Simulation summary

Calculations on a (001)-oriented surface of ZrSi2 (zirconium disilicide) in Cmcm, No. 63 (t_film = 5.5 Å) with GGA-PBE yield an E_surf of 1.62 J m-2.
Calculations on a (110)-oriented surface of GaP (gallium(III) phosphide) (t_film = 7.8 Å) with r²SCAN (remark: doubtful: it includes the strain energy of another functional's geometry) yield an E_surf of 0.89 J m-2. As measured, it has a surface energy of 1.9 J/m² (zinc-blende, (110) face).
With SCAN, we obtain for a (11-20)-oriented surface of AlGaMgO4 in R3m, No. 160 (t_film = 4.8 Å) (remark: doubtful: it includes the strain energy of another functional's geometry) an E_surf of 1.03 J m-2.
With GGA-PBEsol, we obtain for a (110)-oriented surface of B2 AlPt in Pm-3m, No. 221 (t_film = 10.8 Å) an E_surf of 1.18 J m-2.
Calculations on the (001) surface of SeS in P4/mmm (8.2 Å film) with r²SCAN (remark: doubtful: it includes the strain energy of another functional's geometry) yield an E_surf of 0.11 J m-2.
Calculations on a (110)-oriented surface of Mo (molybdenum) (t_film = 13.4 Å) with revPBE (remark: doubtful: it includes the strain energy of another functional's geometry) yield an E_surf of 2.74 J m-2. In the lab, Mo (bcc, Im-3m) shows a mean surface energy of 2.2 J/m².
With AM05, we obtain for the (110) surface of L10 FeNi in P4/mmm (5.2 Å film) (remark: doubtful: it includes the strain energy of another functional's geometry) an E_surf of 3.12 J m-2.
With r²SCAN, we obtain for a (001)-oriented surface of geversite (platinum diantimonide) (t_film = 6.5 Å) (remark: doubtful: it includes the strain energy of another functional's geometry) an E_surf of 0.75 J m-2.
Calculations on a (0001)-oriented surface of hexagonal trisodium antimonide in P6_3/mmc, No. 194 (t_film = 14.3 Å) with PET-OMat-S (machine-learned potential) yield an E_surf of 0.25 J m-2.
With r²SCAN, we obtain for a (100)-oriented surface of AuGa in Pnma, No. 62 (t_film = 12.4 Å) (remark: doubtful: it includes the strain energy of another functional's geometry) an E_surf of 0.95 J m-2.
Calculations on the (110) surface of CsCl-type CsH in Pm-3m (13.6 Å film) with GGA-PBEsol (remark: doubtful: it includes the strain energy of another functional's geometry) yield an E_surf of 0.19 J m-2.
Calculations on a (001)-oriented surface of NiO (nickel monoxide) in Fm-3m, No. 225 (t_film = 10.2 Å) with GGA-PBE (remark: not the ground state; doubtful: it includes the strain energy of another functional's geometry) yield an E_surf of 0.22 J m-2.
With GGA-PBEsol, we obtain for the (10-11) surface of Os in P63/mmc (12.5 Å film) (remark: doubtful: it includes the strain energy of another functional's geometry) an E_surf of 3.95 J m-2.
With r²SCAN, we obtain for a (001)-oriented surface of MnP-type nickel monosilicide in Pnma, No. 62 (t_film = 5.5 Å) (remark: doubtful: it includes the strain energy of another functional's geometry) an E_surf of 2.00 J m-2.
Calculations on a (010)-oriented surface of AuCuIn2O4 in C2/m, No. 12 (t_film = 6.6 Å) with PBE+D3(BJ) (remark: doubtful: it includes the strain energy of another functional's geometry) yield an E_surf of 1.09 J m-2.
Calculations on the (100) surface of SnPbSeTe in P4/nmm (8.8 Å film) with MACE-MPA-0 (machine-learned potential) yield an E_surf of 0.18 J m-2.